Compound  Symmetry  System  Theory  Result
Ga₂AlN₂P  P6₃mc, hexagonal  Hg_Ga (3-fold site), 25% Hg  HSE  density of states N(E) averaged over approximately E_F ± 0.4 eV 0.137 states/eV per atom
K₄AgAuBr₁₀  P4mm, tetragonal  -  HSE  volume per atom 34.3 Å^3/atom
CO₂  C2, monoclinic  -  B3PW91  computed E_gap 10.09 eV
Ba₂Pt₃CuGe₄  C222, orthorhombic  Ni_Pt (4-fold site), 1 in 9  AM05  density of states N(E) averaged over approximately E_F ± 0.4 eV 0.526 states/eV per atom